Computed values

the reaction Ru(EtCp)* + H* → Ru* + EtCpH* on Ru(0001) (EtCpH: 1-ethylcyclopentadiene) was studied in harmonic transition-state theory on r²SCAN+rVV10//rev-vdW-DF2 (remark: the same calculation in rev-vdW-DF2 missed its lab check on barriers; the saddle has no imaginary mode on a rigid slab; the saddle is only one stage's, and another may be higher; DFT didn't follow the whole path), where its log10 of the forward rate constant in s⁻¹ at 200 °C, per site at unit coverages equals -7.0, its log10 of the forward rate constant in s⁻¹ at 300 °C, per site at unit coverages equals -3.8, its log10 of the forward rate constant in s⁻¹ at 400 °C, per site at unit coverages equals -1.6 and its log10 of the site-normalized backward rate constant in s⁻¹ at unit coverages, 300 °C equals 4.4.

Within harmonic transition-state theory on r²SCAN+rVV10//rev-vdW-DF2, the elementary step OSiO* + * → SiO* + O* on Mo(321) (remark: the same calculation in rev-vdW-DF2 missed its lab check on barriers) is found to have a log₁₀ of the forward rate constant k$_{f}$ (s⁻¹) at 200 °C of 8.9, a log₁₀ of the forward rate constant k$_{f}$ (s⁻¹) at 300 °C of 9.6, a log₁₀ of the forward rate constant k$_{f}$ (s⁻¹) at 400 °C of 10.1 and a log10 of the site-normalized backward rate constant in s⁻¹ at unit coverages, 300 °C of 1.8.